reaction Ti(CH3)2Cp2(g) + 2 SiH3N(CH3)2(g) → TiSi2(s) + 2 CpH(g) + 2 CH3NCH2(g) + 1/2 C2H4(g) + 3 H2(g) + CH4(g) by r2SCAN+rVV10//rev-vdW-DF2 (remark: this method missed its lab check, putting depositions too far uphill) -> ZPE-uncorrected reaction energy (electronic energies only) 3.33 eV, Gibbs reaction energy at 200 °C, all gases at 1 bar each -0.54 eV, Gibbs reaction energy at 300 °C, all gases at 1 bar each -1.26 eV, Gibbs reaction energy at 400 °C, all gases at 1 bar each -1.98 eV
reaction WH2Cp2(g) + 4/3 (CH3)2NNH2(g) → W(s) + 2 cyclo[CH2CH2CH2CHCH](g) + 4/3 CH3NCH2(g) + 2/3 N2(g) by optB88-vdW//rev-vdW-DF2 (remark: this method missed its lab check, putting depositions too far uphill) -> ZPE-uncorrected reaction energy (electronic energies only) -1.95 eV, Gibbs reaction energy at 200 °C, all gases at 1 bar each -3.35 eV, Gibbs reaction energy at 300 °C, all gases at 1 bar each -3.64 eV, Gibbs reaction energy at 400 °C, all gases at 1 bar each -3.92 eV
reaction RuH2(PF3)4(g) + AlH(CH3)2(g) → RuAl(s) + 4 PF3(g) + 1/2 H2(g) + 2 CH4(g) by r2SCAN+rVV10//rev-vdW-DF2 (remark: this method missed its lab check, putting depositions too far uphill) -> ZPE-uncorrected reaction energy (electronic energies only) -0.17 eV, Gibbs reaction energy at 200 °C, all gases at 1 bar each -3.15 eV, Gibbs reaction energy at 300 °C, all gases at 1 bar each -3.75 eV, Gibbs reaction energy at 400 °C, all gases at 1 bar each -4.33 eV
reaction Pt(CH3)3Cp(g) + 8 HCOOH(g) → Pt(s) + 16 CO(g) + 15 H2(g) by RPBE//rev-vdW-DF2 (remark: this method missed its lab check, putting depositions too far uphill) -> ZPE-uncorrected reaction energy (electronic energies only) 16.32 eV, Gibbs reaction energy at 200 °C, all gases at 1 bar each -1.54 eV, Gibbs reaction energy at 300 °C, all gases at 1 bar each -4.49 eV, Gibbs reaction energy at 400 °C, all gases at 1 bar each -7.46 eV
the reaction ZrCl4(g) + 4 SiH3N(CH3)2(g) → ZrSi2(s) + 4 CH3NCH2(g) + 2 SiCl2(g) + 8 H2(g) by rev-vdW-DF2 (remark: this method missed its lab check, putting depositions too far uphill) -> ZPE-uncorrected reaction energy (electronic energies only) 8.61 eV, Gibbs reaction energy at 200 °C, all gases at 1 bar each 2.19 eV, Gibbs reaction energy at 300 °C, all gases at 1 bar each 1.07 eV, Gibbs reaction energy at 400 °C, all gases at 1 bar each -0.07 eV
reaction 3 MoO2Br2(g) + 4 SiH4(g) → Mo(s) + 2 MoOBr3(g) + 4 SiO(g) + 8 H2(g) by rev-vdW-DF2 (remark: this method missed its lab check, putting depositions too far uphill) -> ZPE-uncorrected reaction energy (electronic energies only) 5.75 eV, Gibbs reaction energy at 200 °C, all gases at 1 bar each 0.97 eV, Gibbs reaction energy at 300 °C, all gases at 1 bar each 0.06 eV, Gibbs reaction energy at 400 °C, all gases at 1 bar each -0.87 eV
reaction 2/3 ScSi(s) + SiH2Cl2(g) → 2/3 ScCl3(s) + 5/3 Si(s) + H2(g) by optB88-vdW//rev-vdW-DF2 (remark: not checked against measurements) -> ZPE-uncorrected reaction energy (electronic energies only) -2.21 eV, Gibbs reaction energy at 200 °C, all gases at 1 bar each -1.95 eV, Gibbs reaction energy at 300 °C, all gases at 1 bar each -1.89 eV, Gibbs reaction energy at 400 °C, all gases at 1 bar each -1.84 eV
reaction Cu(acac)2(g) + SiH4(g) → Cu(s) + SiH3OC(CH3)(CHC(CH3)(O))(g) + CH3CHCH2(g) + 1/2 C2H4(g) + CO2(g), acac: acetylacetonate by rev-vdW-DF2 (remark: this method missed its lab check, putting depositions too far uphill) -> ZPE-uncorrected reaction energy (electronic energies only) -0.72 eV, Gibbs reaction energy at 200 °C, all gases at 1 bar each -1.92 eV, Gibbs reaction energy at 300 °C, all gases at 1 bar each -2.17 eV, Gibbs reaction energy at 400 °C, all gases at 1 bar each -2.41 eV
the reaction Rh(EtCp)(cod)(g) + 9/2 CH3OH(g) → Rh(s) + 15/2 C2H4(g) + 9/2 HCHO(g), cod: 1,5-cyclooctadiene by RPBE//rev-vdW-DF2 (remark: this method missed its lab check, putting depositions too far uphill) -> ZPE-uncorrected reaction energy (electronic energies only) 5.70 eV, Gibbs reaction energy at 200 °C, all gases at 1 bar each -0.48 eV, Gibbs reaction energy at 300 °C, all gases at 1 bar each -1.59 eV, Gibbs reaction energy at 400 °C, all gases at 1 bar each -2.68 eV
reaction Ir(hfac)(CO)2(g) + 25/2 H2(g) → Ir(s) + 2 CO2(g) + 5 CH4(g) + 6 HF(g), hfac: hexafluoroacetylacetonate by r2SCAN+rVV10//rev-vdW-DF2 (remark: this method missed its lab check, putting depositions too far uphill) -> ZPE-uncorrected reaction energy (electronic energies only) -10.87 eV, Gibbs reaction energy at 200 °C, all gases at 1 bar each -9.77 eV, Gibbs reaction energy at 300 °C, all gases at 1 bar each -9.91 eV, Gibbs reaction energy at 400 °C, all gases at 1 bar each -10.00 eV
overall reaction MoF5(g) + (13/4) SiH2I2(g) = MoSi2(s) + (5/4) SiF4(g) + (13/2) HI(g) by optB88-vdW//rev-vdW-DF2 (remark: this method missed its lab check, putting depositions too far uphill) -> ZPE-uncorrected reaction energy (electronic energies only) -2.60 eV, Gibbs reaction energy at 200 °C, all gases at 1 bar each -4.43 eV, Gibbs reaction energy at 300 °C, all gases at 1 bar each -4.76 eV, Gibbs reaction energy at 400 °C, all gases at 1 bar each -5.09 eV
the reaction Ni(Me-amd)2(g) + 7 CH3CH2OH(g) → Ni(s) + 7 CH2CHOH(g) + 2 N2(g) + 8 CH4(g), Me-amd: N,N'-dimethylacetamidinate by optB88-vdW//rev-vdW-DF2 (remark: this method missed its lab check, putting depositions too far uphill) -> ZPE-uncorrected reaction energy (electronic energies only) 1.73 eV, Gibbs reaction energy at 200 °C, all gases at 1 bar each -5.24 eV, Gibbs reaction energy at 300 °C, all gases at 1 bar each -6.49 eV, Gibbs reaction energy at 400 °C, all gases at 1 bar each -7.73 eV